monoclinic Fe4Pt3Ni [C2/m, No. 12] by HISS -> net magnetic moment μ 1.84 Bohr magnetons per atom
trigonal ReMo2S3Se3 [P3m1, No. 156] by r²SCAN+D3(BJ) -> formation energy from the elements -0.68 eV/atom
monoclinic Y2SnTe4 [Cm, No. 8] by r²SCAN -> volume 35.3 Å³/atom
TaNi2B4 [Immm], at 4.5 GPa by LDA -> density of states within about 0.2 eV of the Fermi energy 0.386 states/eV per atom
tetragonal Ti2Co8Zn3InGa2 [I4/mmm, No. 139] by PET-OMat-S (machine-learned potential) (remark: without LO-TO splitting) -> ω_max(Γ) 293 cm⁻¹
Cs2Tl2NiPdSe4 [Pmm2] by r²SCAN -> volume 30.2 Å³/atom
Fe7Co2 [P-3m1], +1.5% biaxial strain in the (0001) plane by HSE -> density of states within about 0.2 eV of the Fermi energy 0.247 states/eV per atom, spin polarization around the Fermi energy -33.72 %, maximum spin magnetic moment on a single atom 2.943 μ_B
hexagonal MoZn5 [P-62m, No. 189] by HISS -> volume 14.4 Å³/atom
Mn2Ir4GaAl [P4/mmm] by MACE-MPA-0 (machine-learned potential) -> formation energy from the elements -0.49 eV/atom
tetragonal Li2UF8 [I4/mmm, No. 139] by GGA-PBEsol -> static relative permittivity 54.2
triclinic TeSe3O [P1, No. 1] by r²SCAN -> harmonic average of the effective mass of holes over crystal directions 0.773 m0
alpha-titanium aluminium carbide 312, under biaxial strain of -3% in the (11-20) plane by r²SCAN -> volume 12.1 Å³/atom
Hf2CrIr2CuGa2 [P-4m2] by MACE-MPA-0 (machine-learned potential) -> G_VRH 28.89 GPa, Young's modulus E in the Hill approximation 82.29 GPa, elastic stiffness coefficient c11 267.8 GPa, elastic stiffness coefficient c12 103.7 GPa, elastic stiffness coefficient c13 166.3 GPa, elastic stiffness coefficient c33 215.2 GPa
monoclinic Zr2TiPd2Ni2As4 [Pm, No. 6] by PET-OMat-S+D3(BJ) (machine-learned potential) -> volume 16.2 Å³/atom
orthorhombic Ta6W5Mo [Immm, No. 71] by GGA-PBEsol -> min. optical phonon freq. at Γ (imag. as negative) 118.5 cm⁻¹
Ca2MnRh3 [R-3m] by N12 (remark: doubtful: it includes the strain energy of another functional's geometry) -> formation energy from the elements -0.24 eV/atom